| Crystal | Functional | Remark | Energy of adsorption from the free atom (negative for stable adsorption) [eV] |
|---|---|---|---|
| single Na adatom on the Pd(100) surface | DFT (PBEsol) | the same calculation in r2SCAN+rVV10 missed its lab check on metal adatoms | -2.729 |
| a single Co adatom on Ta(110) with Cr in a quarter of its top layer | RPBE | the same calculation in r2SCAN+rVV10 missed its lab check on metal adatoms; functionals disagree on its spin; the added element's arrangement is assumed | -4.431 |